Pnma NiSi(001) on C2/c Y2MoO6(110) by r²SCAN+rVV10 -> shortest film–substrate distance 1.64 Å, interface dipole potential -1.08 eV
I4/mcm Ta2Ni(110) on P42/nmc ZrO2(001) by r²SCAN+rVV10 (remark: this method failed a lab check: work of separation) -> work of separation 3.07 J m⁻²
tetragonal titanium aluminide (110)/cubic antiperovskite Ca3PN(110) interface by r²SCAN+rVV10 -> shortest film–substrate distance 2.91 Å, interface dipole potential 2.05 eV
bcc V by r²SCAN+rVV10 -> DFT (r2SCAN+rVV10) work of adhesion to the magnesium (0001) surface 2.42 J m⁻², excess energy per unit area of the interface with magnesium (0001) at the r²SCAN+rVV10 level 1.53 J m⁻², r2SCAN+rVV10 wetting ratio with Mg(0001) 1.71
Pm-3m LaMg(111) on I4/mcm Nb5Si3(101) by r²SCAN+rVV10 -> work of separation 2.86 J m⁻², shortest film–substrate distance 2.63 Å, contact potential difference (CPD) -1.46 eV
trigonal V6C5(0001)/hexagonal ruthenium(10-11) interface by r²SCAN+rVV10 -> work of separation 5.84 J m⁻², shortest film–substrate distance 1.88 Å, contact potential difference (CPD) 0.454 eV
orthorhombic cobalt digermanide (110)/α-Li3N(10-10) interface by r²SCAN+rVV10 (remark: this method failed a lab check: work of separation) -> work of separation 1.47 J m⁻²
Pm-3n W(111) on P-1 Fe3Al2Si3(001) by r²SCAN+rVV10 (remark: this method failed a lab check: work of separation) -> work of separation 5.65 J m⁻²
fluorite-type PtIn2(111)/trigonal titanium disulfide (0001) interface by r²SCAN+rVV10 -> shortest film–substrate distance 2.53 Å, interface dipole potential -1.65 eV
bilayer with W0.5Mo0.5S2 on top of PtSeTe by r²SCAN+rVV10 -> interlayer binding energy 16.0 meV/Å², van der Waals gap 3.62 Å, interface dipole energy 0.104 eV
1L palladium diselenide in contact with 1T-TaS2 by r²SCAN+rVV10 -> work of separation without relaxation 0.308 J m⁻², equilibrium interlayer distance deq 3.00 Å, contact work function 5.19 eV
sulvanite-type copper tantalum telluride (100)/cubic germanium(110) interface by r²SCAN+rVV10 -> work of separation 0.737 J m⁻², shortest film–substrate distance 2.43 Å, interface dipole potential -0.670 eV